Computed values

1. dicobalt silicide (Pnma), randomly located oxygen interstitial defects (O_i), 3.1 for every 100 sites of the host lattice, starting from ferromagnetic order, stationary atoms, mean over transport directions, conductivities of both spins summed: PBEsol + Kubo-Greenwood (remark: not checked against measurements; may be somewhat high, as the method gives the perfect crystal a resistivity too; spin mixing could raise it; unreliable and perhaps mostly an artifact, as the method gives even the perfect crystal a sizable resistivity; the host has few or slow carriers, so it may be off severalfold; any ferromagnetism of this host is weak, and may not be real) ρ0 126 micro-ohm cm, ratio of residual resistivity ρ0 to defect content 40 μΩ cm per % of sites
2. amorphous Mo₆₀Si₁₅C₂₅ (a-Mo₆₀Si₁₅C₂₅), melt-and-quench structure, atoms held fixed: r2SCAN + Kubo-Greenwood on PBEsol geometries (remark: this method missed its lab check on glasses; some light atoms bonded to each other; a learned potential made the glass) zero-temperature resistivity 163 micro-ohm cm
3. aluminum (Fm-3m), randomly distributed Ga_Al substitutional defects, concentration of 25.0 per 100 host sites, no thermal vibrations, isotropic average: LDA + Kubo-Greenwood on PBEsol geometries (remark: a cell changed shape, which a film might not allow) ρ0 2.9 micro-ohm cm, ratio of residual resistivity ρ0 to defect content 0.12 μΩ cm per % of sites
4. nickel monoaluminide (Pm-3m), randomly distributed Cu_Ni substitutional defects, concentration 50% on the nickel sublattice, 25.0 per 100 sites overall, frozen ions, orientationally averaged: PBEsol + Kubo-Greenwood ρ0 7.0 micro-ohm cm, ratio of residual resistivity ρ0 to defect content 0.28 μΩ cm per % of sites
5. AlIr (Pm-3m), randomly distributed F_Ir substitutional defects, concentration 24% on the iridium sublattice, 11.8 per 100 sites overall, frozen ions, orientationally averaged: r2SCAN + Kubo-Greenwood on PBEsol geometries (remark: spin-orbit coupling, which is left out, would probably raise it; the lattice partly rebuilt itself on relaxing; not fully relaxed) ρ0 189 micro-ohm cm, ratio of residual resistivity ρ0 to defect content 16 μΩ cm per % of sites
6. amorphous Ti45C30N25, melt-quenched, atoms at rest: r2SCAN + Kubo-Greenwood on PBEsol geometries (remark: this method missed its lab check on glasses; the true value may be far higher, owing to localization; some light atoms bonded to each other; a learned potential made the glass) zero-temperature resistivity 308 micro-ohm cm
7. titanium disilicide (Cmcm), randomly located oxygen interstitial defects (O_i), 3.0 per 100 lattice sites, begun on the site that a later DFT search found, atoms at rest, averaged over directions: LDA + Kubo-Greenwood on PBEsol geometries (remark: not checked against measurements; the extrapolation to zero broadening is over 20% unsure) ρ0 74.2 micro-ohm cm, ratio of residual resistivity ρ0 to defect content 24 μΩ cm per % of sites
8. AlMo₃ (Pm-3n), randomly located oxygen interstitial defects (O_i), concentration of 12.0 per 100 host sites, no thermal vibrations, isotropic average: LDA + Kubo-Greenwood on PBEsol geometries (remark: not checked against measurements) ρ0 135 micro-ohm cm, ratio of residual resistivity ρ0 to defect content 11 μΩ cm per % of sites